crystal	space group	functional	calculated least direct gap [eV]
BiSbO2Se	#107	HSE06	1.99
CoScZrO5	#14	r2SCAN+U	3.01
UReO6	#11	r2SCAN+rVV10	1.25
In2NbO5	#35	r2SCAN	1.55